First-principles data

## a single Ir adatom on Pt(111) under 3% of biaxial tension
DFT-PBEsol results
remark: the same calculation in r2SCAN+rVV10 missed its lab check on metal adatoms; functionals disagree on its spin
adsorption energy relative to the free atom (negative = bound): -6.310 eV

## a single Pt adatom on monolayer WS2 under 3% of biaxial tension
HSE06+D3(BJ)//r2SCAN+rVV10 results
remark: the same calculation in r2SCAN+rVV10 missed its lab check on metal adatoms
adsorption energy relative to the free atom (negative = bound): -2.917 eV